First-principles data

We ran PBE on ordered Mg0.5Zn0.5O (space group P3m1) and found that its hole mass (harmonic mean over directions) is 0.890 m_e.